We ran r2SCAN on Cr7V(100) [I4/mmm] (10.0 Å film) and found that its density of states within about 0.2 eV of the Fermi level is 0.797 states/eV per atom.

We ran r2SCAN+SOC on a neutral titanium antisite on the niobium site (site 2 of 3) in C2Ge2Nb3Ti [P3m1] (32-atom cell) and found that its density of states within about 0.4 eV of the Fermi level is 0.463 states/eV per atom.

We ran PET-OMat-S (machine-learned potential) on a neutral silver vacancy (site 4 of 5) in Ag5Cu4 [I4mm] (36-atom cell, Ag-rich) and found that its defect formation energy is 0.77 eV.

We ran r2SCAN on FeO6RuSr(11-20) [P312] (5.0 Å film) and found that its calculated band gap is 0.78 eV.

We ran HSE06+BSE on a sheet of HfPt3Se8 [C2/m] (1 layer) and found that its binding energy of the lowest direct exciton is 0.471 eV and its energy of the lowest bright exciton is 1.166 eV.

When a neutral Ca vacancy in Ca2MgPt4Al3 [P-4m2] (40-atom cell) is calculated with PBEsol, the density of states within about 0.4 eV of the Fermi level is 0.379 states/eV per atom.

We ran PET-MAD-S 1.6 (machine-learned potential) on CSc6Si2 [Fm-3m] and found that its longitudinal speed of sound in a polycrystal is 6.905 km/s, its transverse speed of sound in a polycrystal is 3.879 km/s and its elastic Debye temperature is 486.4 K.

We ran HSE06 on a sodium atom occupying a calcium lattice site (6-fold site) in Ca2LaO6Ru [Pc] (1 in 8) (remark: not the ground state) and found that its substitution energy is 4.34 eV.